Simulation summary

- KNbSe3 (Cmc2_1): HSE06 hybrid DFT theoretical Eg 0.39 eV